Computed values

ordered Ga0.25Sc0.75N (I4/mmm) was studied in PBEsol (remark: doubtful: it includes the strain energy of another functional's geometry), where its formation energy equals -1.6 eV/atom.
CaAsTe3 (R-3) was studied in r2SCAN+D3(BJ)-ATM (remark: doubtful: it includes the strain energy of another functional's geometry), where its formation energy equals -0.6 eV/atom.
Within PBEsol, Ca2TiBiO6 (calcium titanium bismuth oxide) (Fm-3m) is found to have a formation energy of -2.3 eV/atom.
Within BLYP, rubidium hexachloroplumbate (Fm-3m) is found to have a formation energy of -1.5 eV/atom. In the lab, Rb2PbCl6 (Fm-3m) shows a formation enthalpy of -1293 kJ/mol (single crystal, 298 K).
Within r²SCAN, TiMoN (titanium molybdenum nitride) (P2_1/c) (remark: doubtful: it includes the strain energy of another functional's geometry) is found to have a formation energy of -0.9 eV/atom.
Cu3Co2Ni intermetallic (P-3m1) was studied in PBE (remark: doubtful: it includes the strain energy of another functional's geometry), where its formation energy equals 0.2 eV/atom.
MgSn3O4 (magnesium tin oxide) (Pmm2) was studied in r2SCAN+D3(BJ), where its formation energy equals -1.7 eV/atom.
MgGeO3 (C2/m) was studied in optB88-vdW, where its formation energy equals -2.2 eV/atom. Experimentally, MgGeO3 (phase not stated) has a formation enthalpy of -1208.3 kJ/mol (298 K).
ordered Ge1.5Si1.5N4 (Cc) was studied in PBEsol (remark: doubtful: it includes the strain energy of another functional's geometry), where its formation energy equals -0.7 eV/atom.
LaPtSi (I41md) was studied in MACE-MPA-0 (machine-learned potential), where its formation energy equals -1.2 eV/atom.
TiMoN2 (titanium molybdenum nitride) (P6_3/mmc) was studied in WC, where its formation energy equals -1.4 eV/atom.
NbWO4 (niobium tungsten oxide) (I-4m2) was studied in LDA, where its formation energy equals -2.6 eV/atom.
Within PBE+D3(BJ), γ-silver sulfide iodide is found to have a formation energy of -0.2 eV/atom.
Within r2SCAN+rVV10, TiWTe4 (titanium tungsten telluride) (P-6m2) (remark: doubtful: it includes the strain energy of another functional's geometry) is found to have a formation energy of -0.4 eV/atom.
Within PET-OMat-S (machine-learned potential), VZrTiN3 (vanadium zirconium titanium nitride) (P3m1) is found to have a formation energy of -1.5 eV/atom.
TaNb2P3 (Cm) was studied in PBEsol, where its formation energy equals -1.1 eV/atom.